substitutional Nb on an Hf site near the amorphous HfO₂/amorphous SiO₂ interface (0.2 Å into the amorphous HfO2 from interface 2, at a site bonded to 7 O) was studied in DFT-HSE06 (remark: one site in one model; a metastable level; the glass itself may hold the carrier; not converged with the cell's size; this method missed its lab check; includes rebonding), where its vertical level above valence band of amorphous HfO2 (charge -1 to -2) equals 5.85 eV, its relaxation energy after the vertical transition (charge -1 to -2) equals 1.11 eV, its vertical level above valence band of amorphous HfO2 (charge -2 to -1) equals 3.65 eV, its relaxation energy after the vertical transition (charge -2 to -1) equals 1.09 eV and its mass-weighted displacement ΔQ between the charge states (-1/-2) equals 10.4 amu^½ Å.